DFT results

Task: estimate the r²SCAN+rVV10 result for H2 adsorbed on a full inhibitor layer of (dimethylamino)trimethylsilane (bound by SiMe3(NMe2) + H* → SiC3H9* + C2H7N; 2.8 per nm²) on amorphous SiO2 with 4.1 OH per 100 Å² of surface (1.45 nm² supercell) (remark: one patch of a glass that a learned potential made; the slab has a lower form).
Answer: shortest H_mol···H_surf contact 2.66 Å and Bader net charge of the adsorbate 0.00 e

Q: What does r²SCAN+rVV10 give for H2 adsorbed on a full inhibitor layer of (dimethylamino)trimethylsilane (bound by SiMe3(NMe2) + H* → SiC3H9* + C2H7N; 3.0 per nm²) on hydroxylated monoclinic ZrO2(-111), with 4.5 bridging OH per nm² (1.33 nm² cell)?
A: The shortest H_mol···H_surf contact is 2.75 Å and the Bader net charge of the adsorbate is 0.00 e.

Task: estimate the r²SCAN+rVV10 result for H2 adsorbed on AlN(0001), with NH2 on three in four of the top Al atoms and NH3 on the rest, carrying the product of Ru(tmm)(CO)3 → Ru(tmm)(CO)2* + CO (1.00 nm² supercell) (remark: the polar slab has an unscreened field; the precursor's own reaction is doubtful).
Answer: shortest H_mol···H_surf contact 2.48 Å and Bader net charge of the adsorbate 0.00 e

Task: estimate the r²SCAN+rVV10 result for bis(2,4-dimethylpentadienyl)ruthenium adsorbed on Si(100) (2×1) reconstructed surface with every dimer atom capped by one H (1.18 nm² supercell) (remark: crowded by its periodic images).
Answer: shortest H_mol···H_surf contact 2.23 Å